compound	system	functional	remark	As 3d core-level binding energy shift from the defect-free crystal [eV]	initial-state contribution to the As 3d core-level shift relative to the perfect crystal [eV]	screening contribution to the As 3d binding-energy shift with respect to the pristine crystal [eV]
gallium(III) arsenide	zinc replacing gallium adjacent to selenium replacing arsenic, charge 0, atom: As with 1 Zn at 2.42 Å and 3 Ga at 2.43 to 2.44 Å, 2.4 Å from the defect	r²SCAN ΔSCF	such values missed their lab check; one k-point can split like atoms by about 0.3 eV	-0.27	-0.30	0.03